Simulation summary

formula; symmetry; method; result
ordered Ba0.875Sr0.125TiO3; I4mm, #107; DFT (r2SCAN); "average Bader charge of Ba 1.58 e; average Bader charge of Sr 1.64 e; average Bader charge of Ti 2.30 e; average Bader charge of O -1.29 e"
FeZr6Cl15; Im-3m, #229; r2SCAN+rVV10; "⟨V_Bader⟩(Fe) 20.6 Å³; ⟨V_Bader⟩(Zr) 13.0 Å³; ⟨V_Bader⟩(Cl) 28.5 Å³"